crystal; theory; result
TiN/HfO2/SiO2 (t_HfO2 = 1.8 nm, t_SiO2 = 0.7 nm, cap plane: 1 Al + 1 Y); LDA; "VT -0.390 V; channel carrier density ns 17.9 10¹²/cm²; Φm,eff 3.81 eV; interface separation work (W_sep) 5.77 J m-2"
TaC/1.2 nm HfO2/0.4 nm SiO2 gate stack (cap plane: 1 Ta, O plane: 3 C); drift-diffusion with the PBEsol barrier (HSE06 oxide band edges); "VT 0.250 V; channel carrier density ns 10.7 10¹²/cm²"
TiC/2.1 nm HfO2/0.5 nm SiO2 gate stack with 1 Al in the cap plane, 3 vacancies in the oxygen plane, 4 vacancies in the contact plane, and 1 N and 2 O in the second plane; PBE; "VT 0.531 V; log₁₀ of the gate current density Jg -5.33 A/cm²; channel carrier density ns 2.73 10¹²/cm²; Φm,eff 4.73 eV; interface separation work (W_sep) 9.06 J m-2"